LiBiO2 [C2/c] was studied in r2SCAN+D4, where its theoretical density equals 7.17 g cm⁻³ and its energy relative to competing phases equals -20 meV per atom.

Within r2SCAN, MoNi2P3 [P-3m1] is found to have a theoretical density of 6.51 g cm⁻³, an energy relative to competing phases of 28 meV per atom, a cohesive energy per atom of 4.73 eV per atom and a D(E_F) of 0.29 per eV per atom.

hexagonal MgPt2Si [No. 194] was studied in r2SCAN, where its theoretical density equals 11.57 g cm⁻³, its energy relative to competing phases equals 45 meV per atom, its cohesive energy per atom equals 5.23 eV per atom and its D(E_F) equals 0.33 per eV per atom.

tetragonal TbIn(PO4)2 [No. 119] was studied in r2SCAN, where its theoretical density equals 5.54 g cm⁻³ and its energy relative to competing phases equals 31 meV per atom.

Within r2SCAN, monoclinic Ca3PdSi [No. 12] is found to have a theoretical density of 3.12 g cm⁻³, an energy relative to competing phases of 90 meV per atom, a cohesive energy per atom of 3.53 eV per atom and a D(E_F) of 0.51 per eV per atom.

Within vdW-DF3-opt2, hexagonal KAs4O6I [No. 191] is found to have a theoretical density of 4.21 g cm⁻³ and an energy relative to competing phases of -43 meV per atom.

orthorhombic KNaCd2F6 [No. 26] was studied in r2SCAN, where its theoretical density equals 4.42 g cm⁻³, its energy relative to competing phases equals 26 meV per atom and its cohesive energy per atom equals 3.60 eV per atom.

Within r2SCAN, ZrNbSnSb [P21] is found to have a theoretical density of 8.21 g cm⁻³, an energy relative to competing phases of 74 meV per atom, a cohesive energy per atom of 4.91 eV per atom and a D(E_F) of 0.40 per eV per atom.

Within r2SCAN, AcPtInSn2 [P4/nmm] is found to have a theoretical density of 9.77 g cm⁻³, an energy relative to competing phases of 27 meV per atom, a cohesive energy per atom of 4.36 eV per atom and a D(E_F) of 0.27 per eV per atom.

hexagonal actinium mononitride [No. 186] was studied in r2SCAN+rVV10, where its theoretical density equals 8.12 g cm⁻³, its energy relative to competing phases equals 29 meV per atom and its cohesive energy per atom equals 5.64 eV per atom.

Within r2SCAN+rVV10, tetragonal CaAu2 [No. 139] is found to have a theoretical density of 11.50 g cm⁻³, a cohesive energy per atom of 3.96 eV per atom and a D(E_F) of 0.346 per eV per atom.

Within r2SCAN, tetragonal LaRuSi3 [No. 107] is found to have a theoretical density of 5.94 g cm⁻³, an energy relative to competing phases of 4 meV per atom, a cohesive energy per atom of 5.58 eV per atom and a D(E_F) of 0.37 per eV per atom.

rhombohedral PbZn4Sn3O12 [No. 146] was studied in r2SCAN+rVV10, where its theoretical density equals 7.41 g cm⁻³, its energy relative to competing phases equals 23 meV per atom and its cohesive energy per atom equals 4.40 eV per atom.

orthorhombic LuCoSn [No. 62] was studied in r2SCAN, where its theoretical density equals 9.84 g cm⁻³, its energy relative to competing phases equals 5 meV per atom, its cohesive energy per atom equals 4.55 eV per atom and its D(E_F) equals 0.57 per eV per atom.

Within r2SCAN, hexagonal Pt2Ga2Sn [No. 194] is found to have a theoretical density of 11.62 g cm⁻³, an energy relative to competing phases of -13 meV per atom, a cohesive energy per atom of 4.69 eV per atom and a D(E_F) of 0.28 per eV per atom.

LiWSbO6 [P312] was studied in r2SCAN+rVV10, where its theoretical density equals 7.31 g cm⁻³, its energy relative to competing phases equals 67 meV per atom and its cohesive energy per atom equals 5.36 eV per atom.